Simulation summary

At the SOGGA11 level, trigonal Sn₂GeSe₃ (P3m1, no. 156) (remark: doubtful) shows a V/N of 24 Å³ per atom. According to r2SCAN+D3(BJ), In2H2IBr3 (P3m1) has a formation energy per atom of -0.4 eV per atom. According to DFT-PBEsol, scheelite NbYO₄ (remark: doubtful: the cell is unstable against strain in DFT) has an elastic constant C11 of 255.4 GPa, an elastic constant C12 of 130.7 GPa, an elastic constant C13 of 68.38 GPa, an elastic constant C33 of 212.7 GPa and an elastic constant C44 of 33.02 GPa. According to optB88-vdW, cubic Al₂RhIr (Fm3̄m, no. 225) has a near-Fermi-level density of states (DOS, window half-width ≈ 0.2 eV) of 0.370 states/eV per atom and an average Fermi velocity of 4.288 10⁵ m/s. According to G0W0+BSE, Na3AuSe2 (R-3c) has a binding energy of the first direct exciton of 0.717 eV and a refractive index at 589 nm including excitonic effects of 2.262. At the sX-LDA level, orthorhombic VClBr₃ (Pmn2₁, no. 31) shows a magnetic moment per atom of 0.2 μB/atom. According to PBEsol+D3, full-Heusler BiAuSr₂ (lattice parameters set to Sr₂AuSb values) has a calculated E_g (direct) of 0.452 eV. According to DFT-PBEsol, K2PdH2 (I4/mmm) has a bulk modulus B_0 of 20 GPa. According to DFT-PBEsol, tetragonal GaCuMg₄ (I422, no. 97) (biaxial ε_∥ = -1.5%, (100) plane) (remark: without LO-TO splitting) has a top zone-centre optical mode of 271 cm^-1. According to BLYP, trigonal Al₂InN₃ (P3m1, no. 156) (at 3 GPa) has a calculated E_gap of 1.2 eV. At the PBEsol+D3 level, rhombohedral SiCl₃ (R3̄, no. 148) shows a calculated E_g (direct) of 4.973 eV. According to MACE-MPA-0 (machine-learned potential), Ta2NbCo6Ga3 (Immm) has a Voigt–Reuss–Hill shear modulus of 57.20 GPa, a modulus of elasticity (Hill average) of 158.2 GPa, a highest zone-center phonon frequency of the computed cell of 239.9 cm^-1, an energy of mixing ΔE_mix (reference states: TaCo₂Ga and NbCo₂Ga, both in space group Fm3̄m) of -1.796 meV per atom, a polycrystalline Poisson's ratio ν (Hill average) of 0.383 and a longitudinal wave velocity of the polycrystalline aggregate of 5.280 km/s. At the DFT (r2SCAN) level, tetragonal MoNbTiSi₅ (P4/mmm, no. 123) (lattice parameters set to TiNbMoAl₅ values) shows a calculated E_gap of 0.0 eV. According to DFT-PBEsol, Ta3Pd (Cmmm) has a bulk modulus B_0 of 214 GPa. According to HLE17, trigonal Ti₂N₂S (P3̄m1, no. 164) has a near-Fermi-level density of states (DOS, window half-width ≈ 0.2 eV) of 0.042 states/eV per atom. At the DFT (r2SCAN) level, hexagonal Ga₃AlAg₆La₂ (P6̄m2, no. 187) shows a bulk modulus B_0 of 85 GPa. At the DFT-PBEsol level, rhombohedral W₄Ti (R3̄m, no. 166) shows a bulk modulus B_0 of 277 GPa. At the MACE-MPA-0 (machine-learned potential) level, HfNbMo3 (R3m) shows a formation energy per atom of -0.1 eV per atom. In the lab, Al2S3 (wurtzite) shows a band gap of 4.1 eV (298 K). According to hybrid DFT (HSE06), orthorhombic Al₂S₃ (Pbcn, no. 60) has a calculated E_gap of 3.8 eV. At the DFT-PBEsol level, MnIr2 (Cmmm) (+2.4% uniaxial strain along [010]) (remark: without LO-TO splitting) shows a top zone-centre optical mode of 250 cm^-1. At the DFT-PBEsol level, triclinic TiCu₂BaS₃Se (P1, no. 1) shows a formation energy per atom of -1.1 eV per atom. At the HLE16 level, tetragonal In₂MgSe₄ (I4̄2m, no. 121) shows a calculated E_g (direct) of 1.909 eV. According to r2SCANh, KVBrCl5 (Imm2) (remark: doubtful: it includes the strain energy of another functional's geometry) has an energy of mixing ΔE_mix (reference states: KVCl₆ and KVBr₆, both in space group F4̄3m) of 0.940 meV per atom. At the AM05 level, cubic KRbLiAs (F4̄3m, no. 216) shows a calculated E_gap of 0.0 eV. According to PET-OMat-S (machine-learned potential), hexagonal GaNb₄GeC₂ (P6̄m2, no. 187) (remark: without LO-TO splitting) has a top zone-centre optical mode of 625 cm^-1. According to HSE12s+SOC, Al5Bi2AsSe3 (Pmm2) has a m_e* of 0.17 m₀. At the r2SCAN+D3(BJ) level, Ga4Te5Se (Cm) shows a highest zone-center phonon frequency of the computed cell of 254.2 cm^-1. According to WC, SrCaAuP (F-43m) has a m_e* of 0.14 m₀. At the DFT-PBEsol level, CsRb2LiF4 (Imm2) (remark: doubtful) shows a directional harmonic mean hole mass ⟨1/m_h*⟩⁻¹ of 3.942 m₀. At the PET-OMat-S (machine-learned potential) level, trigonal Cd₅CaP₄ (P3̄m1, no. 164) (remark: without LO-TO splitting) shows a top zone-centre optical mode of 254 cm^-1. At the DFT (r2SCAN) level, orthorhombic NaHCl₂ (Pnnm, no. 58) shows a formation energy per atom of -1.3 eV per atom. According to PBEsol0, cubic AuLi₄Cl₃ (Pm3̄m, no. 221) has a calculated E_gap of 4.9 eV.